Simulation summary

A C atom (bonded to 2 H, and to Si and Co of the surface) of intact adsorbed CH2 on clean Si-Co-Si trilayer-terminated CoSi₂(111) (surface coverage 0.91 nm⁻²) was studied in RPBE ΔSCF on r²SCAN+rVV10 geometries (remark: its lab check passed, but had no case like this), where its C 1s core-level binding energy relative to EF (calibrated against one experimental peak) equals 282.53 eV.

An In atom (neighbours O at 2.02, 2.11 and 2.21 Å; H at 1.75 Å; nearest metal In at 3.19 Å; 1.75 Å from the defect) at an O vacancy holding one H (charge -1; as H on metal; the missing O was bonded to 3 In and 1 Ga; nearest metals In at 2.2 Å, In at 2.2 Å, Ga at 2.6 Å, In at 2.9 Å and In at 3.0 Å) in amorphous oxide with a metal composition of In:Ga:Zn = 4:1:1 was studied in r²SCAN (remark: not checked against measurements; a learned potential made the glass; metals trap two of the electrons, and in HSE06 such forms are almost never as stable as charge +1; includes a lasting rearrangement of the glass; without the cell's charged background, about 0.2 eV higher per unit of positive charge; with the core hole its sign may differ), where its initial-state ΔBE(In 1s) vs. the In mean in the defect-free film equals 0.48 eV and its initial-state indium 1s core-electron binding energy minus that of the same atom without the defect equals 0.10 eV.

Within ωB97M-V//ωB97X-D3(BJ), gaseous CClBr2I (name: dibromochloroiodomethane) is found to have an IP_vert of 9.65 eV.

Within harmonic transition-state theory on rev-vdW-DF2, the formation of Al(N(CH₃)₂)3Cl* and Ta(CH₃)₃Cl* from Al(N(CH₃)₂)3* and Ta(CH₃)₃Cl₂* on the Al termination of Al₃Ta(110) (remark: this method missed its lab check on barriers; an adsorbed state has a lower form, perhaps behind a barrier) is found to have a log10 of the forward rate constant in site⁻¹ s⁻¹ at 200 °C and unit coverages of 4.9, a log10 of the forward rate constant in site⁻¹ s⁻¹ at 300 °C and unit coverages of 5.8 and a log10 of the forward rate constant in site⁻¹ s⁻¹ at 400 °C and unit coverages of 6.4.

Within r²SCAN ΔSCF, a Zn atom (neighbours O at 1.82, 1.85 and 1.91 Å; nearest metal Zn at 2.94 Å; 3.29 Å from the defect) at an O vacancy (charge +2; the missing O was bonded to 3 In and 1 Zn; nearest metals Zn at 2.1 Å, In at 2.4 Å, In at 2.6 Å, In at 2.7 Å and Zn at 2.8 Å) in amorphous InZnO_x (In/Zn = 1/1) (remark: not checked against measurements; a learned potential made the glass; without the cell's charged background, about 0.2 eV higher per unit of positive charge) is found to have a Zn 2p core-level binding energy shift relative to the Zn average in the defect-free film of 0.44 eV.

Within HSE06, a Si atom (bonded to 3 O at 1.61 to 1.63 Å and 1 Si at 2.33 Å; 3.1 Å from the defect's centre; 0.6 Å into the amorphous SiO2 from the interface) at a Si dangling bond (backed by three O) (charge 0; spin moment 1 μB; 2.6 Å into the amorphous SiO2 from the interface) in a stack of structural model 2 of SiO₂ on (001)-oriented Si (remark: one small model of the interface) is found to have an IAO partial charge on Si in the ground state of 1.46 e.

Within PBE0-D3(BJ) on r²SCAN+rVV10 geometries, the reaction Al-O + H2S → Al-SH + H-O of one molecule with one Al-O bond in non-crystalline Al₂O₃ (averaged over 3 representative bonds) (remark: the same calculation in r2SCAN+rVV10 missed its lab check on reaction energies; a learned potential made the glass; the search is unsure in glasses with a metal; many such bonds gave no path; at some sites the attacked bond doesn't fully break; at some sites it includes a lasting rearrangement of the glass) is found to have a ΔrE relative to the infinitely separated molecule and glass, negative if exoergic of 2.82 eV.

Within r²SCAN on r²SCAN+rVV10 geometries, a surface Ir atom (bonded to 9 Ir, and to S of the adsorbate; 0.1 Å above the adsorbate-free surface's top heavy atom; one of 3 alike) beside reacted COS (split into CO (on Ir) and S (on Ir)) on clean Ir(111) surface (surface coverage 0.98 nm⁻²) (remark: other products may be lower) is found to have a net Bader charge of the iridium atom in the ground state of 0.02 e, a QTAIM charge of Ir in the presence of the core hole, including the hole's charge of -0.13 e and an initial-state ΔBE(Ir 4f7/2) range across like atoms (max − min) of 0.06 eV.

The reaction [C4H7O]* + Ru(chd)(CO)3 → [C4H7O]Ru(chd)(CO)2* + CO (Ru(chd)(CO)3 = tricarbonyl(1,3-cyclohexadiene)ruthenium) at a full inhibitor layer of butanal (bound by butanal → C4H7O* + ½ H2; 5.6 per nm²), less one molecule per cell, on TiN(100) (clean surface) (supercell area 1.78 nm², p_gas = 10 Pa) was studied in transition-state theory on rev-vdW-DF2//r²SCAN+rVV10 (remark: not checked against measurements; its electronic state is in doubt; with estimated vibrations), where its lg(r_net / s⁻¹) per site, competing pathways excluded, T = 150 °C equals -30.2, its lg(r_net / s⁻¹) per site, competing pathways excluded, T = 250 °C equals -25.0 and its lg(r_net / s⁻¹) per site, competing pathways excluded, T = 350 °C equals -21.4.

Pca2_1 HfO₂:(Al,Si) with 12.5% Al and 6.25% Si on the cation sublattice and 3.12% charge-compensating V_O on the O sublattice (relaxed lattice parameters and positions (zero stress), one Hf₂₆Al₄Si₂O₆₂ SQS, no configurational averaging) was studied in r²SCAN+rVV10, where its effective coordination of O atoms equals 2.9 and its average bond length lav of O equals 2.030 Å.

Within HSE06, an O vacancy with added NH near the a-Al₂O₃/a-InGaZnO₄ interface (0.7 Å deep in a-InGaZnO₄, measured from interface 2) (remark: one site in one model; the passivant doesn't stay bonded at the defect) is found to have a net spin polarization N↑ − N↓ in charge state +3 of 1 Bohr magnetons and a largest Hirshfeld atomic magnetic moment, on N, in charge state +3 of 0.63 Bohr magnetons.

a Ga dangling bond (backed by three N) near the interface of Si3N4 on the polar faces of Al0.25Ga0.75N (0.6 Å into the Al0.25Ga0.75N from interface 1, the metal face, (0001), of Al0.25Ga0.75N against Si3N4, total charge 0, reaction: Ga• + H2O → Ga-OH + H) was studied in RPBE + transition-state theory with a kT/h prefactor (remark: one path at one site in one model; the bonds that change differ from those named; a higher saddle may be missing; the products have a lower arrangement; not checked against measurements), where its log10 of the ZPE-corrected reverse rate constant in s⁻¹ at 125 °C equals 3.5 and its log10 of the ZPE-corrected reverse rate constant in s⁻¹ at 400 °C equals 7.5.

Within HSE06 on r²SCAN geometries, a Zn atom (bonded to 4 O; 2.39 Å from the defect) at an O vacancy holding one H (charge +1; as H on metal; the missing O was bonded to 1 In and 3 Zn; nearest metals Zn at 1.9 Å, Zn at 2.0 Å, In at 2.3 Å, Zn at 2.4 Å and Zn at 3.1 Å) in amorphous InZnO_x (In/Zn = 1/3) (remark: such values missed their lab check; a learned potential made the glass) is found to have a C_Q(⁶⁷Zn) of 40.6 MHz.

Within ωB97M-V/SMD//B3LYP-D4, H₃O⁺-promoted hydrolysis of the Si–F bond of Si(OH)₃-F in aqueous acid (3 extra explicit H2O, [etchant] = 1 M, associative pathway) (remark: this method missed its lab check; probably too high, as the hydronium must stay beside the bond) is found to have a reactant complex (RC) electronic energy relative to infinitely separated reactants of -43.1 kJ mol⁻¹, an electronic energy of the first saddle point (Si–O bond formation) measured from the separated reactants of -17.3 kJ mol⁻¹, an electronic energy of the intermediate (IM, adduct) relative to the separated-reactant asymptote of -21.8 kJ mol⁻¹, an electronic energy of the second transition state (Si–F bond breaking with 2 hydrogen transfers) with respect to the isolated reactants of 40.5 kJ mol⁻¹ and an electronic energy of the post-reaction complex with respect to the separated reactants of -2.7 kJ mol⁻¹.

Within r²SCAN+rVV10, an F atom (bonded to W; one of 4 alike) of gaseous tetrafluorooxotungsten (WOF4) (free molecule) is found to have a length of the F–W bond of 1.85 Å.

gaseous HfCl(OMe) (name: chloro(methoxo)hafnium) was studied in binary-encounter-Bethe (BEB) theory on Hartree-Fock orbitals with an ωB97M-V threshold (remark: not checked against measurements; Hartree-Fock's electronic state may differ from DFT's; the spin-orbit correction may lower a closed shell slightly too much), where its peak total electron-impact ionisation cross-section equals 12.2 Å² and its electron energy at which the ionization cross section peaks equals 69 eV.

The reaction [C2H3O2]* + AlMe2(OiPr) → Me* + [C2H3O2]AlMe(OiPr) (AlMe2(OiPr) = isopropoxodimethylaluminium) at a full inhibitor layer of acetic acid (bound by AcOH + OH* → C2H3O2* + H2O; 3.4 per nm²), less one molecule per cell, on a-SiO₂ with a surface OH coverage of 4.1 per nm² (supercell area 1.45 nm², p_gas = 10 Pa) was studied in transition-state theory on HSE06-D3(BJ)//r²SCAN+rVV10 (remark: not checked against measurements; a higher saddle may lie on the way; an unconfirmed saddle; one patch of a glass that a learned potential made; the slab has a lower form; with estimated vibrations), where its decadic logarithm of the rate coefficient in s⁻¹ for reaction out of the adsorbed state at 250 °C equals -2.9.

The band of the Si-H stretch of SiH bonded to two Cl and Ge (one mode per cell) at the reacting site after the step SiH2Cl2(g) → SiHCl2* + H* (at the two atoms of one dimer (bare Ge and bare Ge)) on clean Si(001)-2×1 (2.4 nm² cell) was studied in rev-vdW-DF2 (remark: the product may have lower forms), where its average length of the stretching bonds equals 1.495 Å.

Within rev-vdW-DF2, the band of the twist of CH2 bonded to C and S (mixed with the rock of CH3 bonded to C; the lower in wavenumber of 2 such; one mode per cell) at the reacting site after the step EtSH → SEt* + H* (EtSH dissociates at a bond to H) on clean Cu(111) surface (cell area 0.9 nm²) (remark: not checked against measurements; the product may have lower forms) is found to have an out-of-plane IR intensity per cell of 0.0 km/mol.

A Ni interstitial defect in wurtzite GaN (P6₃mc, hexagonal) (M_tot = 2 μ_B at q = +2, M_tot = 1 μ_B at q = +1) was studied in DD-r²SCAN + one-dimensional multiphonon theory with HSE06 coupling (remark: one vibration describes it poorly; other routes probably dominate; such values missed their lab check badly, and real capture can be far faster), where its electron capture cross section by direct multiphonon emission at room temperature for the defect in charge state +2 equals 9.8e-22 cm².

Within transition-state theory on optB88-vdW//r²SCAN+rVV10, (2,4-dimethylpentadienyl)(ethylcyclopentadienyl)ruthenium adsorbed on a full inhibitor layer of acetylacetone (enol) (bound by Hacac → C5H7O2* + ½ H2; 2.5 per nm²), less one molecule per cell, on clean Ru(0001) surface (supercell area 1.57 nm², p_gas = 10 Pa) (remark: not checked against measurements; with estimated vibrations) is found to have a base-10 logarithm of the equilibrium fractional coverage of the intact adsorbate at 250 °C, without reactions of -4.6.

Within transition-state theory with Eckart tunneling on ωB97M-V//ωB97X-D3(BJ), the gas-phase formation of Si(CH₃)₄ and Al(CH₃)₂Cl from SiCl(CH₃)₃ and Al(CH₃)₃ via ligand exchange (remark: not checked against measurements) is found to have a log10 of the high-pressure-limit rate constant (cm³ molecule⁻¹ s⁻¹) at 100 °C of -28.6, a log10 of the high-pressure-limit rate constant (cm³ molecule⁻¹ s⁻¹) at 200 °C of -25.8, a log10 of the high-pressure-limit rate constant (cm³ molecule⁻¹ s⁻¹) at 300 °C of -24.0 and a log10 of the high-pressure-limit rate constant (cm³ molecule⁻¹ s⁻¹) at 400 °C of -22.6.

Within LDA, Zn/Si co-substituted wurtzite GaN with cation-site fractions of 4.17% Zn and 4.17% Si (0 GPa, one Ga₄₄Zn₂Si₂N₄₈ quasirandom supercell, spatially uniform +P to −P switching through P6_3/mmc) (remark: the same calculation in r2SCAN+rVV10 missed its lab check; real films switch at far lower fields) is found to have an ideal coercive field from the steepest point of the switching energy profile, forward of 41.8 MV/cm and a homogeneous-switching coercive field from the path's steepest slope, backward of 42.2 MV/cm.

dissociative ionization of gas-phase C₂F₃ by electron impact to give CF₂C⁺ + F + 2e⁻ (parent molecule: trifluorovinyl radical) was studied in CCSD(T)//ωB97X-D3(BJ) (remark: not checked against measurements), where its thermodynamic threshold energy at 0 K equals 15.21 eV.